Computed values

BiLi<sub>3</sub> (P6<sub>3</sub>/mmc) was studied in HSE06, where its theoretical smallest direct gap equals 1.413 eV.
Within GW (G0W0@HSE06), Pb<sub>6</sub>S<sub>2</sub>SeTe<sub>3</sub> (C2/m) is found to have a theoretical smallest direct gap of 1.081 eV.
NaAgGa2Se4 (I-42m) was studied in HSE12s, where its theoretical smallest direct gap equals 1.586 eV.
Al<sub>3</sub>In<sub>4</sub>P<sub>6</sub>Sb (R3m) was studied in HSE06, where its theoretical smallest direct gap equals 1.164 eV and its hole mass (harmonic mean over directions) equals 0.295 m_e.
C<sub>10</sub>H<sub>24</sub>P<sub>2</sub>O<sub>4</sub> (C2/m) (-1% uniaxial strain parallel to [001]) was studied in HSE06+D3(BJ), where its theoretical smallest direct gap equals 5.088 eV.
Within HSE06+D3(BJ), Lu<sub>2</sub>GeBr<sub>2</sub> (P-3m1) is found to have a theoretical smallest direct gap of 1.072 eV.
Within HISS, Al<sub>2</sub>CS (P-4m2) is found to have a theoretical smallest direct gap of 2.764 eV and a hole mass (harmonic mean over directions) of 0.486 m_e.
Within HSE06+D3, C<sub>2</sub>H<sub>18</sub>CdN<sub>2</sub>O<sub>12</sub>S<sub>2</sub> (P-1) ((001)-plane biaxial strain: +1.6%, cell clamped out of plane) is found to have a theoretical smallest direct gap of 6.625 eV.
ordered Ba<sub>1.5</sub>Sr<sub>0.5</sub>MgSi<sub>2</sub>O<sub>7</sub> (Cm) (+3% uniaxial strain parallel to [010]) was studied in HSE06, where its theoretical smallest direct gap equals 6.270 eV, its energy relative to the unstrained cell equals 5.311 meV/atom and its uniaxial stress, positive in tension equals 4.023 GPa.
Cu<sub>3</sub>PSSe<sub>3</sub> (Cm) was studied in HSE06, where its theoretical smallest direct gap equals 1.554 eV and its hole mass (harmonic mean over directions) equals 0.372 m_e.
Zr2Pt2GaBi (I-42d) (-1% biaxial strain in the (110) plane) was studied in DD-r2SCANH+SOC, where its theoretical smallest direct gap equals 1.143 eV.
Within B3LYP, InSc<sub>2</sub>YN<sub>4</sub> (P2/m) is found to have a theoretical smallest direct gap of 2.323 eV.